Computed values

We ran PBEsol on HSE06 geometries on a defect pair of an indium-on-tin substitution and hydrogen at an interstitial site in rutile SnO<sub>2</sub> [P4<sub>2</sub>/mnm] (+1 charge state, S = 1/2, symmetry close to C1) and found that its total hydrogen spin population is 0.00 electrons, its total indium spin population is 0.00 electrons, its total oxygen spin population is 1.03 electrons and its total tin spin population is -0.03 electrons.